alpha-Al2O3 in R-3c, Sc on Al's site, charge +1, spin 1/2, about C1 symmetry, nucleus: Al with 6 O at 1.82 to 1.99 Å, 1.86 Å from the atom with the most spin | HSE | ²⁷Al quadrupolar coupling constant -2.78 MHz | η 0.62 | integrated spin magnetization in the atom's Voronoi volume -0.009 electrons | integrated s spin density inside the atomic PAW sphere -0.003 electrons | spin-up minus spin-down p occupation in the atom's PAW sphere -0.005 electrons | Nd↑ − Nd↓ in the atom's PAW sphere -0.002 electrons
wurtzite AlN in P63mc, C on N's site next to Zr on Al's site, charge +1, spin 1/2, about C3v symmetry, nucleus: Al with 3 N at 1.87 to 1.89 Å and 1 C at 1.97 Å, 1.97 Å from the atom with the most spin, mean of 3 alike | HSE | ²⁷Al quadrupolar coupling constant 2.81 MHz | η 0.42 | integrated spin magnetization in the atom's Voronoi volume 0.006 electrons | integrated s spin density inside the atomic PAW sphere -0.003 electrons | spin-up minus spin-down p occupation in the atom's PAW sphere -0.002 electrons | Nd↑ − Nd↓ in the atom's PAW sphere 0.005 electrons